* zinc- and tantalum-doped TiO2 anatase (2 Zn and 4 Ta in place of titanium in 12 formula units), most stable of the configurations tested, unstressed P-1 structure, axes as in ideal anatase with a ≤ b: PBEsol on r2SCAN+rVV10 geometries (remark: not checked against measurements) average Born effective charge of Zn along the a axis 2.66 e, mean Born charge of zinc in the b direction 2.75 e, average c-axis Born charge of zinc 2.85 e, average Born effective charge of Ta along the a axis 6.67 e, mean Born charge of tantalum in the b direction 7.32 e, average c-axis Born charge of tantalum 6.32 e